Simulation summary

formula	space group	method	cell volume per atom [Å³ per atom]
VO$_{2}$F·H$_{2}$O	P1	r2SCAN+rVV10	10.0
Cd2NF	I-42d	HSE06+D3	17.4
BaBeSiO$_{2}$F$_{4}$	P2$_{1}$/m	r2SCAN	14.3
Ce$_{3}$(PO$_{4}$)$_{4}$	P1	r2SCAN+U	12.5
Ag$_{2}$CuNbTe$_{4}$	P-42m	r2SCAN+rVV10	29.6
La3BiO2	I4/mmm	r2SCAN	23.9
FeAlGe$_{2}$O$_{7}$	P-1	r2SCAN+U	9.4
MgRh3Be	Pm-3m	r2SCAN+rVV10	13.9